Simulation summary

| formula | system | method | remark | result |
|---|---|---|---|---|
| methylated a-SiO2 (SiOCH model) with 2.8 Si-CH3 and 1.4 OH per nm² | (1,3-cyclohexadiene)(p-cymene)ruthenium adsorbed on a full inhibitor layer of bis(dimethylamino)dimethylsilane (bound by SiMe2(NMe2)2 + H* → SiC4H12N* + C2H7N; 0.7 per nm²), 1.45 nm² cell | r2SCAN+rVV10 | one patch of a glass that a learned potential made; the slab may have a lower form | d(C_ads–H_surf), shortest 2.69 Å; z-position of the precursor Ru relative to the top heavy atom of the undisturbed layer 0.9 Å; total Bader charge of the adsorbed molecule 0.02 e |
| amorphous MoO3 with an OH density of 4.1 nm⁻², as a model of native Mo oxide | 3-hexyne adsorbed, 1.46 nm² cell | r2SCAN+rVV10 | one patch of a glass that a learned potential made | d(C_ads–H_surf), shortest 2.02 Å; total Bader charge of the adsorbed molecule 0.10 e |